DFT results

Crystal & System & Method & Remark & Result \\
\hline
In-Ga-O in the amorphous phase (In:Ga at. ratio 1:5) & Ga atom (bonded to 5 O; to 6 O without the defect; 2.28 Å from the defect) at an O vacancy holding one H (charge +1; as H on metal; the missing O was bonded to 3 Ga; nearest metals Ga at 1.8 Å, Ga at 2.2 Å, Ga at 2.3 Å, Ga at 2.8 Å and Ga at 3.4 Å) & LAK on r2SCAN geometries & such values missed their lab check; a learned potential made the glass & ⁷¹Ga NMR quadrupolar coupling parameter C_Q -20.8 MHz \\
amorphous mixed oxide of indium, gallium and zinc in the atomic proportions 2:3:1 & Ga atom (bonded to 4 O at 1.83 to 1.90 Å), defect-free, melt-quenched sample 1 & HSE06 on r2SCAN geometries & such values missed their lab check; a learned potential made the glass & ⁷¹Ga NMR quadrupolar coupling parameter C_Q 7.8 MHz \\
amorphous InGaZnO4 (cooled at 3 K/ps) & Ga atom (bonded to 4 O; 3.43 Å from the defect) at an O vacancy holding one H (charge +1; as H on metal; the missing O was bonded to 1 In and 2 Ga; nearest metals Ga at 1.5 Å, Ga at 2.0 Å, In at 2.5 Å, In at 3.2 Å and Ga at 3.6 Å) & HSE06 on r2SCAN geometries & such values missed their lab check; a learned potential made the glass; includes a lasting rearrangement of the glass & ⁷¹Ga NMR quadrupolar coupling parameter C_Q 17.8 MHz \\
amorphous mixed oxide of indium, gallium and zinc in the atomic proportions 1:4:1 & Ga atom (bonded to 4 O; 3.92 Å from the defect) at an O vacancy holding two H (charge +2; as one H on metal and a hydroxyl; the missing O was bonded to 1 In and 2 Ga; nearest metals Ga at 1.6 Å, Ga at 2.0 Å, In at 2.6 Å, Ga at 3.2 Å and Ga at 3.3 Å) & r2SCAN & such values missed their lab check; a learned potential made the glass & ⁷¹Ga NMR quadrupolar coupling parameter C_Q 11.3 MHz; EFG tensor asymmetry 0.53 \\
amorphous mixed oxide of indium, gallium and zinc in the atomic proportions 1:2:1 & Ga atom (bonded to 5 O at 1.82 to 2.14 Å), defect-free, melt-quenched sample 3 & LAK on r2SCAN geometries & such values missed their lab check; a learned potential made the glass & ⁷¹Ga NMR quadrupolar coupling parameter C_Q -25.8 MHz \\
amorphous mixed oxide of indium, gallium and zinc in the atomic proportions 3:2:1 & Ga atom (bonded to 5 O at 1.86 to 2.09 Å), defect-free, melt-quenched sample 1 & LAK on r2SCAN geometries & such values missed their lab check; a learned potential made the glass & ⁷¹Ga NMR quadrupolar coupling parameter C_Q -11.8 MHz \\
amorphous In-Ga-Zn oxide (In:Ga:Zn = 3:1:2) & Ga atom (bonded to 4 O at 1.82 to 1.91 Å), defect-free, quenched sample 1 & r2SCAN with semicore states & such values missed their lab check; a learned potential made the glass & ⁷¹Ga NMR quadrupolar coupling parameter C_Q 13.3 MHz \\
amorphous Ga2O3 & Ga atom (bonded to 5 O; 3.05 Å from the defect) at an O vacancy (charge 0; the missing O was bonded to 2 Ga; nearest metals Ga at 1.3 Å, Ga at 1.6 Å, Ga at 3.0 Å, Ga at 3.5 Å and Ga at 3.7 Å) & LAK on r2SCAN geometries & such values missed their lab check; a learned potential made the glass; includes a lasting rearrangement of the glass & ⁷¹Ga NMR quadrupolar coupling parameter C_Q 22.6 MHz \\
amorphous In-Ga oxide (In:Ga = 1:1) & Ga atom (bonded to 4 O; 3.72 Å from the defect) at an O vacancy holding one H (charge +1; as H on metal; the missing O was bonded to 3 In and 1 Ga; nearest metals Ga at 1.8 Å, In at 2.3 Å, In at 2.4 Å, Ga at 3.2 Å and In at 3.3 Å) & LAK on r2SCAN geometries & such values missed their lab check; a learned potential made the glass & ⁷¹Ga NMR quadrupolar coupling parameter C_Q 9.3 MHz \\
amorphous mixed oxide of indium, gallium and zinc in the atomic proportions 1:3:6 & Ga atom (neighbours O at 1.82, 1.83 and 1.91 Å; H at 1.60 Å; nearest metal Zn at 2.97 Å; 1.6 Å from the defect) at interstitial H (charge -1; as H on metal; nearest metals Ga at 1.6 Å, Zn at 2.0 Å, Zn at 2.1 Å, Zn at 3.2 Å and Zn at 3.3 Å) & LAK on r2SCAN geometries & such values missed their lab check; a learned potential made the glass; usually not the lowest form at this charge & ⁷¹Ga NMR quadrupolar coupling parameter C_Q 16.5 MHz; EFG tensor asymmetry 0.61 \\
amorphous mixed oxide of indium, gallium and zinc in the atomic proportions 3:1:1 & Ga atom (bonded to 4 O at 1.79 to 1.87 Å), defect-free, melt-quenched sample 4 & LAK on r2SCAN geometries & such values missed their lab check; a learned potential made the glass & ⁷¹Ga NMR quadrupolar coupling parameter C_Q -17.9 MHz \\
amorphous mixed oxide of indium, gallium and zinc in the atomic proportions 1:1:2 & Ga atom (bonded to 4 O at 1.82 to 1.91 Å), defect-free, melt-quenched sample 4 & LAK on r2SCAN geometries & such values missed their lab check; a learned potential made the glass & ⁷¹Ga NMR quadrupolar coupling parameter C_Q 19.0 MHz \\
amorphous mixed oxide of indium, gallium and zinc in the atomic proportions 2:1:1 & Ga atom (bonded to 4 O; 3.46 Å from the defect) at an O vacancy (charge +2; the missing O was bonded to 2 In and 1 Zn; nearest metals In at 2.2 Å, Zn at 2.4 Å, In at 2.4 Å, In at 3.1 Å and Zn at 3.2 Å) & HSE06 on r2SCAN geometries & such values missed their lab check; a learned potential made the glass & ⁷¹Ga NMR quadrupolar coupling parameter C_Q 27.3 MHz \\
amorphous mixed oxide of indium, gallium and zinc in the atomic proportions 1:3:2 & Ga atom (bonded to 4 O; 3.88 Å from the defect) at interstitial H (charge +1; as a hydroxyl; nearest metals Ga at 2.5 Å, Zn at 2.7 Å, In at 2.8 Å, Ga at 3.4 Å and Ga at 3.4 Å) & HSE06 on r2SCAN geometries & such values missed their lab check; a learned potential made the glass & ⁷¹Ga NMR quadrupolar coupling parameter C_Q 15.7 MHz \\
In-Ga-O in the amorphous phase (In:Ga at. ratio 1:2) & Ga atom (bonded to 4 O at 1.81 to 1.93 Å), defect-free, melt-quenched sample 2 & HSE06 on r2SCAN geometries & such values missed their lab check; a learned potential made the glass & ⁷¹Ga NMR quadrupolar coupling parameter C_Q -23.6 MHz \\
amorphous In-Ga oxide (In:Ga = 3:1) & Ga atom (neighbours O at 1.84, 1.95, 1.96 and 1.98 Å; H at 1.76 Å; nearest metal In at 2.95 Å; 1.76 Å from the defect) at an O vacancy holding one H (charge +1; as H on metal; the missing O was bonded to 1 In and 2 Ga; nearest metals Ga at 2.1 Å, In at 2.3 Å, Ga at 2.7 Å, Ga at 3.3 Å and In at 3.5 Å) & HSE06 on r2SCAN geometries & such values missed their lab check; a learned potential made the glass & ⁷¹Ga NMR quadrupolar coupling parameter C_Q 11.8 MHz; EFG tensor asymmetry 0.35 \\
amorphous In-Ga-Zn oxide (In:Ga:Zn = 5:1:3) & Ga atom (bonded to 4 O; 3.93 Å from the defect) at interstitial H (charge -1; as a hydroxyl; nearest metals Zn at 2.3 Å, Zn at 2.6 Å, Zn at 2.6 Å, In at 2.7 Å and Ga at 3.0 Å) & HSE06 on r2SCAN geometries & such values missed their lab check; a learned potential made the glass; it may ionize in a larger cell; metals trap two of the electrons, and in HSE06 such forms are almost never as stable as charge +1 & ⁷¹Ga NMR quadrupolar coupling parameter C_Q 19.3 MHz \\
amorphous mixed oxide of indium, gallium and zinc in the atomic proportions 2:2:1 & Ga atom (bonded to 4 O at 1.80 to 1.84 Å), defect-free, melt-quenched sample 4 & HSE06 on r2SCAN geometries & such values missed their lab check; a learned potential made the glass & ⁷¹Ga NMR quadrupolar coupling parameter C_Q 13.9 MHz \\
amorphous In-Ga-Zn oxide (In:Ga:Zn = 4:2:3) & Ga atom (bonded to 4 O at 1.81 to 1.92 Å), defect-free, quenched sample 5 & r2SCAN with semicore states & such values missed their lab check; a learned potential made the glass & ⁷¹Ga NMR quadrupolar coupling parameter C_Q -21.8 MHz \\